Calculated properties

clean (0001) surface of ruthenium, reaction Ru(chd)(CO)3 → Ru(chd)(CO)2* + CO* (Ru(chd)(CO)3 = tricarbonyl(1,3-cyclohexadiene)ruthenium) at a full inhibitor layer of butanethiol (bound by BuSH → C4H9S* + ½ H2; 5.7 per nm²), 1.57 nm² supercell, gas pressure 10 Pa by transition-state theory on r2SCAN+rVV10 (remark: not checked against measurements; a spectator ligand has slipped on or left its metal; from a constrained structure, not a true saddle; the inhibitors move aside, over an unknown barrier; the top may be a constrained point on the way into the layer; with estimated vibrations) → lg(r_net / s⁻¹) per site, competing pathways excluded, T = 150 °C -38.0, lg(r_net / s⁻¹) per site, competing pathways excluded, T = 250 °C -31.2, lg(r_net / s⁻¹) per site, competing pathways excluded, T = 350 °C -26.5